Crystal, System, Theory, Shortest adsorbate-to-substrate C–Rh bond distance [angstrom], Shortest adsorbate-to-substrate O–Rh bond distance [angstrom], Maximum C–H bond distance in the adsorbate [angstrom], Intramolecular C–C bond length of the adsorbed species [angstrom], r(C–O) within the adsorbate [angstrom], r(O–H) within the adsorbate [angstrom]
CH3CHOH on MeCp-covered Rh(111) (MeCp coverage 1.9 nm⁻²), supercell area of 1.57 nm², rev-vdW-DF2, 2.07, 2.36, 1.11, 1.51, 1.46, 0.99